First-principles data

With r2SCAN+rVV10, against HSE06's band edges, we obtain for lithium at the beryllium position (Li_Be) in ZnBe3Se4 (I-42m) a dopant acceptor ionization energy E_A − E_V of 0.45 eV and a depth ΔE of the deepest defect level from the closer of E_c and E_v of 0.45 eV.